Computed values

compound; method; barrier height from the separately adsorbed reactants [eV]
surface reaction CH3CH(ads) + O(ads) → CH2CH(ads) + OH(ads) on Ir(111); RPBE//rev-vdW-DF2; 1.09